Calculated properties

| Compound | Case | Theory | Remark | Initial-state O 1s binding-energy shift (relative to its element's mean in the defect-free film) [eV] | Initial-state O 1s binding-energy shift (relative to the same atom without the defect) [eV] |
|---|---|---|---|---|---|
| InGaZnO₄ (amorphous) | O atom (bonded to 2 Ga and 1 Zn; 2.89 Å from the defect) at interstitial H (charge -1; as H on metal; nearest metals Zn at 1.7 Å, Zn at 1.8 Å, In at 2.2 Å, Zn at 2.5 Å and In at 3.2 Å) | DFT (r2SCAN) | not checked against measurements; a learned potential made the glass; usually not the lowest form at this charge; without the cell's charged background, about 0.2 eV higher per unit of positive charge; with the core hole its sign may differ | 0.14 | 0.04 |